DFT (PBEsol) predicts that a (111) film of RuGe2 (about 14 Å thick) has an a-axis length of 4.143 Å, a mean distance to the closest neighbouring atom of 2.488 Å and a thickness d from the bottommost to the topmost atom of 11.55 Å.
DFT (PBEsol) gives the (001) surface of Co2Pd [Immm] (7.9 Å film) a DOS near EF (about ±0.2 eV) of 1.148 states/eV per atom, a spin polarization around the Fermi energy of -74.62 % and a maximum atom-resolved spin moment of 1.975 Bohr magnetons.
DFT (r2SCAN) gives the (110) facet of marshite (CuI) (slab thickness = 19.0 Å) a mean distance to the closest neighbouring atom of 2.576 Å, a height difference between the highest and lowest nuclei in the film of 17.34 Å and a minimum distance between any two atoms of 2.526 Å.
DFT (PBEsol) gives the (0001) facet of C40 TaGe₂ (slab thickness = 6.7 Å) a WF of 4.38 eV.
DFT (PBEsol) gives Hf substituting for Ti in C54 TiSi2 [Fddd] (1 in 12) an a-axis length of 4.782 Å, a unit cell dimension b of 8.211 Å, a lattice parameter c of 8.533 Å, an average nearest-neighbor distance at the 10-coordinate dopant site of 2.714 Å and a ΔV_atom/V_atom of 1.259 %.
MACE-MPA-0 (machine-learned potential) gives Zr₂Sc₂InGa [P6̄m2, no. 187] an E_f of -0.32 eV per atom.
DFT (PBE) gives CaF2-type PtGa₂ a DOS near EF (about ±0.2 eV) of 0.384 states/eV per atom and a mean Fermi velocity ⟨vF⟩ of 10.54 10⁵ m/s.
HSE06@PBE predicts that CdInAlO₄ [R3m, no. 160] has a computed E_gap of 2.37 eV.
PET-MAD-S 1.6 (machine-learned potential) predicts that TaRu₂Al [P4/mmm, no. 123] has a frequency of the lowest Γ-point optical mode (negative values denote imaginary frequencies) of 141.0 cm⁻¹.
rev-vdW-DF2 predicts that WO₂Cl₂ [Pmc2₁, no. 26] has a volume per atom of 23.7 A^3/atom.
DFT (PBE) gives the (110) facet of SnSi₂ [I4₁/amd, no. 141] (slab thickness = 8.7 Å) a DOS near EF (about ±0.2 eV) of 0.512 states/eV per atom.
DFT (PBE) predicts that SnSiO₄ [I4₁/amd, no. 141] has a computed E_gap of 2.00 eV.
HSE06@PBE predicts that a 2D form of Bi₂InSbTe₃Se₃ [Cm, no. 8] (2L) has an electron affinity χ of 4.64 eV.
vdW-DF predicts that the (001) surface of ZnWO4 [P2/c] (5.0 Å film) has an electron affinity χ of 3.99 eV.
DFT (PBEsol) gives a neutral vacancy on the Ti sublattice (site 1 of 2) in Ba₂SrTi₃O₉ [Pm, no. 6] (30 atoms/cell) (remark: doubtful) a net magnetic moment of the simulation cell (spin only) of 4 Bohr magnetons.
DFT (PBE) gives Zn substituting for In in CuPt-ordered InGaP2 [R3m] (1 in 7) an a-axis length of 4.014 Å, a lattice parameter c of 19.89 Å, an average nearest-neighbor distance at the 4-coordinate dopant site of 2.373 Å and a ΔV_atom/V_atom of -2.148 %.